oxygen interstitial defect in amorphous In-Ga-Zn oxide of metal composition In:Ga:Zn = 10:1:1, site whose q = 0 optimized structure is a peroxide, cation distances 2.23 and 2.25 Å (both In) for one O, 1.97 Å (Zn), 2.26 Å (In) and 2.41 Å (In) for the other by DFT-HSE06 (remark: a learned potential made the glass; not checked against measurements, and a related check on crystals missed; one site in one model) => transition level above valence band (0/-2) 1.70 eV
cubic diamond (C), Re_C, lowest-energy structure taken separately for each charge by DD-r²SCAN => transition level above valence band (0/-1) 3.37 eV, pressure coefficient of the transition level's height above the valence band (0/-1) 1 meV/GPa, pressure coefficient of the transition level's depth below the conduction band (0/-1) 4 meV/GPa
zinc-blende AlAs [F-43m], interstitial C by r²SCAN with HSE06 band edges (remark: a lower state may be missing) => transition level above valence band (+1/0) 0.59 eV, transition level below conduction band (+1/0) 1.50 eV
AsGa, Si_As by r²SCAN with HSE06 band edges + a hydrogenic model with r²SCAN's band mass (remark: spin-orbit coupling matters here, and is left out; this method missed its lab check) => transition level above valence band (0/-1) 0.03 eV, transition level below conduction band (0/-1) 1.33 eV [observed: AsGa (F-43m): defect level above the valence band 35.2 meV, or 0.0352 eV (for Si, acceptor, As site), defect level above the valence band 34.5 meV (for Si, acceptor on As site)]
GaN, O_N-Ge_Ga, lowest-energy structure taken separately for each charge by DFT-HSE06 (remark: the pair may not be bound; its two charges lie on unlike sites or axes; not checked against measurements) => transition level above valence band (+2/0) 2.63 eV, pressure coefficient of the transition level's height above the valence band (+2/0) 10 meV/GPa, pressure coefficient of the transition level's depth below the conduction band (+2/0) 28 meV/GPa
4H-CSi [P63mc], Ta_i, spin state with total moment 0 μB for defect charge +3 and 1 μB for defect charge +2 by DD-r²SCAN => transition level above valence band (+3/+2) 1.16 eV, transition level below conduction band (+3/+2) 2.35 eV
alpha-BeO, substitutional vanadium impurity at the Be site by DD-RSH-CAM (remark: less sure for a partly filled d or f shell; the host's gap may be too wide; this method missed its lab check) => transition level above valence band (0/-1) 9.27 eV, transition level below conduction band (0/-1) 2.40 eV
β-N4Si3, Au_Si, spin state with total moment 1 μB for defect charge 0 and 0 μB for defect charge -1 by DFT-HSE06 (remark: the spin is unsure) => transition level above valence band (0/-1) 1.25 eV, transition level below conduction band (0/-1) 4.52 eV
a vacancy of Se beside a vacancy of Se across the layer in free-standing monolayer SnSe (puckered) by rev-vdW-DF2 (remark: the same atoms are lower as another defect; an unsure charge correction; such values missed their lab check) => transition level above valence band (-1/-2) 0.94 eV, transition level below conduction band (-1/-2) 0.07 eV, transition level relative to the vacuum level (-1/-2) -3.59 eV
O2Zr [Pca21], Mn_i by r²SCAN with HSE06 band edges (remark: a lower state may be missing; less sure for a partly filled d or f shell; the carriers may be the host's own; a charge may not be stable; the host's gap may be too narrow) => transition level above valence band (-2/-3) 5.19 eV, transition level below conduction band (-2/-3) 0.31 eV
zinc-blende GaP [F-43m], Ru on Ga's site, net spin 1 μB at charge 0 and 2 μB at charge -1 by DFT-HSE06 (remark: the spin is unsure) => transition level above valence band (0/-1) 1.38 eV, transition level below conduction band (0/-1) 0.88 eV
substitutional rhenium on the tungsten sublattice of an unsupported 2H-WSe2 monolayer at 2% tensile biaxial strain by rev-vdW-DF2 (remark: such values missed their lab check) => transition level above valence band (+1/0) 0.85 eV, transition level below conduction band (+1/0) 0.52 eV, transition level relative to the vacuum level (+1/0) -4.56 eV, transition level above valence band (0/-1) 1.61 eV, transition level below conduction band (0/-1) -0.25 eV, transition level relative to the vacuum level (0/-1) -3.79 eV